Within PET-OMAD-S (machine-learned potential), the (100) surface of Hf5N4 in I4/m (10.6 Å film) is found to have a surface formation energy of 2.10 J m⁻². orthorhombic HfCuGaAl in Pmmm was studied in DFT (PBEsol), where its near-Fermi-level density of states (DOS, window half-width ≈ 0.4 eV) equals 0.358 states/eV per atom. Neutral Ge_Nb (site 2 of 4) in triclinic Ti2Nb8Ge3Si3 in P1 (supercell of 32 atoms) was studied in hybrid DFT (HSE06), where its near-Fermi-level density of states (DOS, window half-width ≈ 0.4 eV) equals 0.459 states/eV per atom. Within DFT (PBEsol), baddeleyite-type scandium oxyfluoride(010) (t_film = 7.7 Å) is found to have a VBM depth below vacuum of 3.89 eV. Within PBEsol+U, ErNi4Cd in F-43m is found to have a near-Fermi-level density of states (DOS, window half-width ≈ 0.4 eV) of 1.455 states/eV per atom, a spin polarization near the Fermi level of -46.74 % and a highest spin moment of any atom of 2.717 μB. Within DFT (r2SCAN), triclinic Au4C6Se3S3 in P1 is found to have an electron band mass of 0.23 mₑ. Neutral Se_S (site 1 of 3) in trigonal Hf2SnS3Se3 in P3m1 (63-atom supercell, referenced to the pure elements) was studied in PET-MAD-S 1.6+D3(BJ) (machine-learned potential), where its defect formation enthalpy ΔHf equals 0.53 eV. Within DFT (r2SCAN), neutral V_Ge (site 2 of 3) in tetragonal Ca2Ir3AuGe4 in P-4m2 (40-atom supercell, referenced to the pure elements) is found to have a defect formation enthalpy ΔHf of 1.81 eV.